HSE06 run on NaAgSe (P4/nmm) finished: theoretical electronic band gap = 1.01 eV
LDA+SOC run on BSb, sheet, two layers, turned 180°, Sb over a hollow finished: theoretical electronic band gap = 0.00 eV